TPSS gives tetragonal AlAgO2 (space group I-42d) a theoretical bandgap energy of 0.7 eV. When AlAgO2 (β, cristobalite type) is measured, the band gap is 2.95 eV.